First-principles data

Na$_{2}$MgPb (space group P6$_{3}$/mmc) | GGA-PBEsol | total magnetic moment per atom 0.0 μ_B/atom